{"compound": "MoZn", "space_group": "I4/mmm", "method": "r²SCAN", "bulk modulus [GPa]": 177}
{"compound": "C5H5CoN7O2", "space_group": "P21/c", "method": "r2SCAN+rVV10 shifted to the HSE06 gap", "onset of direct absorption at 1 per μm [eV]": 3.42, "calculated onset above band gap [eV]": 0.09, "onset of direct absorption at 10 per μm [eV]": 4.32, "direct absorption at 589 nm [per μm]": 0.00, "efficiency of an ideal solar cell 0.5 μm thick by direct absorption [%]": 1.4}